Mo₉S₂₆ in Cm by DD-r2SCANH with spin-orbit coupling -> calculated E_g 1.97 eV
MgSr₂P₂ in Cmc2₁ by LAK -> E_f -1.18 eV per atom